HISS gives the Al_Si defect near the polar-face SiO2/4H-SiC interface (1.3 Å into the amorphous SiO2 from interface 2, the C face, (000-1), of 4H-SiC against SiO2, at a site bonded to 1 C + 3 O) (remark: one site in one model; shallow levels aren't counted) a favored charge state with the Fermi energy at the 4H-SiC VBM of 1 e and an equilibrium charge state at E_F = E_C in 4H-SiC of -1 e.